| Crystal | System | Theory | Remark | Result |
|---|---|---|---|---|
| 4H-SiC (P63mc) with In on 2.08% of the Si sites (1.0×10²¹ cm⁻³) | periodic array of neutral dopants, site beside 4 C (hexagonal), at the undoped r2SCAN lattice, site symmetry 3m, no spin-orbit coupling | LAK on r2SCAN geometries | the same calculation in HSE06 missed its lab check; another form is close in energy, and other methods may prefer it | optical effective mass (undoped host with as many holes in rigid bands) 1.07 m_e; unscreened plasma energy (undoped host with as many holes in rigid bands) 1.14 eV |
| 3C-SiC (F-43m) with P on 3.7% of the Si sites (1.8×10²¹ cm⁻³) | periodic array of neutral dopants, at the undoped r2SCAN lattice, no spin-orbit coupling | LAK on r2SCAN geometries | the same calculation in HSE06 missed its lab check | optical effective mass (undoped host with as many electrons in rigid bands) 0.388 m_e; unscreened plasma energy (undoped host with as many electrons in rigid bands) 2.52 eV |
| Bi-doped Si3Ge (P-4m2, 1.5×10²¹ cm⁻³, 12.5% of Ge sites substituted) | ordered alloy, neutral dopants in a periodic supercell, undoped r2SCAN lattice parameters, without SOC | HSE06 on r2SCAN geometries | this method missed its lab check | optical effective mass (undoped host with as many electrons in rigid bands) 0.446 m_e; unscreened plasma energy (undoped host with as many electrons in rigid bands) 2.16 eV |
| Fd-3m Si with [Sb_Si] = 1.5×10²¹ cm⁻³ (3.12% of lattice sites) | neutral dopants in a periodic supercell, undoped r2SCAN lattice parameters, without SOC | LAK on r2SCAN geometries | the same calculation in HSE06 missed its lab check | optical effective mass (undoped host with as many electrons in rigid bands) 0.388 m_e; unscreened plasma energy (undoped host with as many electrons in rigid bands) 2.35 eV |
| crystalline SiGe (F-43m) containing 6.25 P_Ge impurities per hundred Ge sites (1.5×10²¹ cm⁻³) | ordered alloy, neutral dopants in a periodic supercell, undoped r2SCAN lattice parameters, without SOC | LAK on r2SCAN geometries | the same calculation in HSE06 missed its lab check; the sampled k-points may miss some valleys | optical effective mass (undoped host with as many electrons in jellium) 0.406 m_e; unscreened plasma energy (undoped host with as many electrons in jellium) 2.23 eV |
| 4H polytype of SiC (P6₃mc) with gallium substituted for 2.08% of its silicon atoms (1.0×10²¹ dopants per cm³) | periodically repeated neutral dopants, h site coordinated by 4 C, r2SCAN lattice constants of the pristine host, site symmetry 3m, no SOC | LAK on r2SCAN geometries | the same calculation in HSE06 missed its lab check; another form is close in energy, and other methods may prefer it | optical effective mass (undoped host with as many holes in rigid bands) 1.07 m_e; unscreened plasma energy (undoped host with as many holes in rigid bands) 1.14 eV |
| Te-doped Si3Ge (P-4m2, 1.5×10²¹ cm⁻³, 4.17% of Si sites substituted) | ordered alloy, periodic array of neutral dopants, site beside 2 Si and 2 Ge, at the undoped r2SCAN lattice, site symmetry mm2, no spin-orbit coupling | TASK on r2SCAN geometries | the same calculation in HSE06 missed its lab check; another form is close in energy, and other methods may prefer it | optical effective mass (undoped host with as many electrons in rigid bands) 0.455 m_e; unscreened plasma energy (undoped host with as many electrons in rigid bands) 3.02 eV |
| Sb-doped Si3Ge (P-4m2, 6.25% of Ge sites substituted, 7.5×10²⁰ cm⁻³) | ordered alloy, neutral dopants in a periodic supercell, undoped r2SCAN lattice parameters, without SOC | HSE06 on r2SCAN geometries | this method missed its lab check | optical effective mass (undoped host with as many electrons in rigid bands) 0.433 m_e; unscreened plasma energy (undoped host with as many electrons in rigid bands) 1.55 eV |